Calculated properties

With r2SCAN+rVV10, we obtain for a Cl atom (bonded to 3 Mo of the surface) of the adsorbed product of the step HfCl4 → HfCl3* + Cl* on O-covered Mo(110) (0.50 ML, threefold sites, 2×1) (adsorbed at a surface density of 0.89 × 10¹⁴ per cm²) (remark: the product may have lower forms) a minimum adsorbate–substrate bond length d(Cl–Mo) of 2.48 Å, a Cl-Mo bond length to surface (max) of 2.62 Å and a z − z(top heavy atom of the adsorbate-free surface) of 0.8 Å.